First-principles data

| Compound | Case | Method | Remark | Initial-state chemical shift of the Se 3d binding energy with respect to the defect-free host, averaged over 2 atoms located 2.5 Å from the center of the defect [eV] | Initial-state chemical shift of the W 4f binding energy with respect to the defect-free host, averaged over 2 atoms located 2.5 Å from the center of the defect [eV] | Initial-state Se 3d core-level binding energy shift relative to the pristine crystal for an atom 2.7 Å from the defect center [eV] | Initial-state chemical shift of the Se 3d binding energy with respect to the defect-free host, averaged over 2 atoms located 3.4 Å from the center of the defect [eV] | Initial-state chemical shift of the W 4f binding energy with respect to the defect-free host, averaged over 2 atoms located 3.5 Å from the center of the defect [eV] | Initial-state chemical shift of the Se 3d binding energy with respect to the defect-free host, averaged over 2 atoms located 3.5 Å from the center of the defect [eV] |
|---|---|---|---|---|---|---|---|---|---|
| 2H-tungsten diselenide | pair made of a rhenium substitutional on tungsten and the selenium vacancy (Re_W–V_Se), 2H stacking, cell parameters taken from experiment, defect charge -1 | DFT-r2SCAN | such values missed their lab check, which had only other elements | -0.26 | -0.63 | -0.45 | -0.47 | -0.29 | -0.26 |